Simulation summary

With LAK on r2SCAN geometries, we obtain for an H atom (neighbours Zn at 1.77 Å (which has 2 O), Zn at 1.80 Å (3 O); nearest O at 2.60 and 2.70 Å) at an O vacancy with one H 2.3 Å away (charge -1; as H on metal; the missing O was bonded to 1 Ga and 3 Zn; the metals nearest to the vacant site are Zn at 1.3 Å, Ga at 1.5 Å, Zn at 2.0 Å, Zn at 2.4 Å and Zn at 3.5 Å) in amorphous Ga-Zn oxide (Ga:Zn = 1:5) (remark: such values missed their lab check, which had only other elements; a learned potential made the glass; metals trap two of the electrons, and in HSE06 such forms are almost never as stable as charge +1) a nuclear quadrupole coupling constant C_Q of ²H of -0.030 MHz and an asymmetry η$_{Q}$ of the quadrupole coupling tensor of 0.64.
With r2SCAN-D4/SMD//B3LYP-D4, we obtain for the formation of SiF$_{2}$(OH)$_{2}$ and GeH$_{4}$ from HF and SiF(OH)$_{2}$(GeH$_{3}$) in aqueous solution (solutes in molecular (undissociated) form, 1 M in pure water, implicit solvation only) (remark: checked against only a few measurements; the continuum hydrates HF too weakly) a Gibbs free energy change for the reaction at 25 °C of -139.5 kJ mol⁻¹.
With HSE06, we obtain for a cadmium atom occupying a magnesium lattice site in orthorhombic MgZnO$_{2}$ (space group Pmc2$_{1}$, no. 26) (ordered alloy) a distance between Cd and its nearest neighbor O in the 0 charge state of 2.15 Å and a displacement of Cd from the lattice site in charge state 0 of 0.01 Å.
With ωB97M-V/C-PCM//B3LYP-D4, we obtain for the aqueous cleavage of the Si-N bond of SiF3-N(SiH3)2 (a cluster model of silicon nitride) by HF2⁻ (6 further explicit waters, etchant at 1 mol/L, an alternative to the lowest path found, associative path) (remark: this method missed its lab check; rough, as a constrained structure stands in for a saddle; ωB97M-V's Si-N barriers are far below those from measured etch rates) a maximum Gibbs energy rise from the reactants or any minimum to a later transition state at 25 °C of 39.1 kJ mol⁻¹.
With r2SCAN ΔSCF on r2SCAN+rVV10 geometries, we obtain for a surface N atom (bonded to 3 Al, and to Al of the adsorbate; 1.8 Å below the adsorbate-free surface's top heavy atom) beside the adsorbed product of the step N-AlMe(OiPr)* + N2H4 → N-Al(OiPr)(NHNH2)* + CH4 (earlier: AlMe2(OiPr) monomer binds at N-H and loses Me as CH4) on AlN(10$\bar{1}$0) slab with each top Al terminated by a single NH$_{2}$ and each top N by a single H (surface coverage 1.08 nm⁻²) (remark: its lab check passed, but had no case like this; the product may have lower forms) a N 1s core-level binding energy (CLBE, from the surface's pre-adsorption vacuum level, aligned to one measured peak) of 400.62 eV, a nitrogen 1s core-electron binding energy shift (ΔCEBE) from the same level in the substrate of -0.24 eV, a N 1s initial-state shift vs. the substrate line of -0.41 eV and a relaxation contribution to the N 1s chemical shift with respect to the substrate peak of 0.17 eV.
Calculations on a lanthanum atom occupying a zirconium lattice site paired with an yttrium atom occupying a zirconium lattice site in monoclinic ZrO$_{2}$ (space group P2$_{1}$/c, no. 14) (charge 0, atom: Y with 7 O at 2.13 to 2.47 Å, part of the defect) with HSE06 ΔSCF on r2SCAN geometries (remark: such values missed their lab check, which had only other elements) yield a ΔE$_{B}$(Y 3d) relative to Y_Zr (q = -1) of 0.53 eV.
With RPBE, we obtain for a single S adatom on W(110) (remark: not checked against measurements) an adatom adsorption energy, E$_{ads}$ = E(slab+atom) − E(slab) − E(atom) of -5.829 eV.
Calculations on a bilayer of MoSiGeN4 (N-Ge-N-Mo-N-Si-N from the bottom) on MoSi2N4 in AbBcBbA CaAbAaC stacking (stacking listed bottom to top, anions in uppercase, layers strained to a common in-plane lattice constant) with LDA (remark: not checked against measurements) yield an absolute VBM position (referenced to the vacuum above) of -4.986 eV and a conduction band minimum relative to the top vacuum level of -3.921 eV.
With r2SCAN+rVV10, we obtain for the reaction Ni* + DME(g) → Ni(DME)* (DME = 1,2-dimethoxyethane) at the added Ni atom (originally bonded to 4 Cl) on NiCl2(10-14) with one added NiCl2 unit (1.44 nm² cell) (remark: not checked against measurements) a ΔE of ligand uptake of -1.74 eV.
With optB88-vdW//rev-vdW-DF2, we obtain for the decomposition of Ti(CH$_{3}$)Cl$_{3}$* to Ti(CH$_{3}$)Cl$_{2}$* + Cl* over aluminum-terminated Al$_{3}$Ti(110) with preadsorbed hydrogen (17.1 atoms/nm²) (in-plane cell area 1.4 nm²) (remark: the same calculation in rev-vdW-DF2 missed its lab check on clean surfaces' barriers; the search may have missed a lower arrangement of the layer) an E$_{TS}$ − E$_{IS}$, with the adsorbed reactant as initial state of 0.12 eV.
Calculations on Ni_i in amorphous AlN (defect charge -1, E$_{F}$ at mid-gap, mean over cells (lowest-energy site in each)) with PBEsol on r2SCAN geometries (remark: not checked against measurements; a learned potential made the glass; charge or spin leaves the guest in some cells) yield a solution energy with bulk nickel as the reference state of 1.89 eV and an E$_{sol}$ (ref. free Ni atom) of -3.57 eV.
Calculations on the loss of one O atom from adsorbed N$_{2}$O to the Ru(0001) surface, leaving N$_{2}$* and O*, at a PF$_{3}$ precoverage of 2.9 per nm² (in-plane cell area 1.02 nm²) with r2SCAN+rVV10//rev-vdW-DF2 (remark: the same calculation in rev-vdW-DF2 missed its lab check on clean surfaces' barriers) yield an E$_{TS}$ − E$_{IS}$, with the adsorbed reactant as initial state of 0.14 eV, a reverse barrier height, E$_{b}$,rev, from products at infinite separation on the surface of 3.12 eV, an E$_{TS}$ relative to the gas-phase reactant of -1.30 eV and a change in apparent activation energy relative to the clean surface, both measured from the gas phase of 0.15 eV.
Calculations on the etch step (*Ge)3Ge(CH3) + HF(g) → (*Ge)2GeF(CH3) + *GeH (HF breaking the Ge-Ge back bond) on Ge(111), with one H on each top Ge atom (1.25 nm² cell) with r2SCAN+rVV10 (remark: not checked against measurements) yield an E$_{ads}$ before reaction (negative = bound) of -0.18 eV and a product energy with respect to the separated reactants of 0.51 eV.
With HSE06, we obtain for Ga on As's site next to Si on As's site in zinc-blende GaAs (space group F-43m) (in its lowest form at each charge) (remark: the spin is unsure) a V$_{rel}$ (q = 0) of 7.7 Å³, a minimum dE_f/dε over defect orientations for biaxial tensile strain in the (001) plane, charge state 0 of -75 meV/%, an upper bound over defect orientations of the formation energy change per unit tensile biaxial strain in the (001) plane, defect charge 0 of 1 meV/%, a dE_f/dε for uniaxial stress ∥ [110] (ε > 0 in tension, q = 0, min. over orientations) of -71 meV/% and a highest slope of formation energy vs. tensile strain among defect orientations, uniaxial stress along [110], charge 0 of 23 meV/%.
Calculations on a lanthanum atom occupying a hafnium lattice site paired with an interstitial hydrogen atom in monoclinic HfO$_{2}$ (charge 0, C1 symmetry, local vibrational mode: the 2nd highest of 2, a bend or wag of H across its bond to O) with PBEsol at r2SCAN's lattice yield a wave number within the harmonic approximation of 921 cm-1.
Calculations on an O atom (bonded to 1 In and 2 Ga at 1.98 to 2.05 Å) in amorphous indium-gallium oxide (2:1 In:Ga) (non-defective cell, melt-quench realization 8) with LAK on r2SCAN geometries (remark: such values missed their lab check; a learned potential made the glass) yield a ¹⁷O NMR quadrupolar coupling parameter C_Q of 4.92 MHz.